HSE06 run on rhombohedral IGZO (ZnInGaO4) [R3m], Mg_In center finished: distance from the Mg atom to its nearest neighbour, O (charge +1) = 2.01 Å, displacement of the Mg atom from the lattice site (charge +1) = 0.24 Å, distance from the Mg atom to its nearest neighbour, O (charge -1) = 2.16 Å, displacement of the Mg atom from the lattice site (charge -1) = 0.00 Å
r2SCAN run on corundum (aluminum(III) oxide), Mg_i center (remark: this charge state isn't settled) finished: distance from the Mg atom to its nearest neighbour, O (charge +1) = 2.01 Å
r2SCAN run on bixbyite yttrium sesquioxide, Mg_i center (remark: this charge state isn't settled) finished: distance from the Mg atom to its nearest neighbour, O (charge +1) = 1.90 Å, distance from the Mg atom to its nearest neighbour, O (charge 0) = 1.88 Å
HSE06 run on Dy2O3 [Ia-3], interstitial Mg (remark: this charge state isn't settled) finished: distance from the Mg atom to its nearest neighbour, O (charge +2) = 2.15 Å, distance from the Mg atom to its nearest neighbour, O (charge -1) = 2.07 Å
HSE06 run on m-hafnium(IV) oxide, Mg_Hf center (remark: this charge state isn't settled) finished: distance from the Mg atom to its nearest neighbour, O (charge -2) = 2.03 Å, displacement of the Mg atom from the lattice site (charge -2) = 0.09 Å